formula, symmetry, case, theory, calculated band gap [eV]
CaNbB4(11-20), "P6/mmm, hexagonal", 7.7 Å film, hybrid DFT (HSE06), 0.00
ScNbGe, "P4/nmm, tetragonal", -, hybrid DFT (HSE06), 0.00
Ge2S3Se, -, sheet, hybrid DFT (HSE06), 0.84
Fe2CoNi3(010), "Cmmm, orthorhombic", 5.2 Å film, hybrid DFT (HSE06), 0.00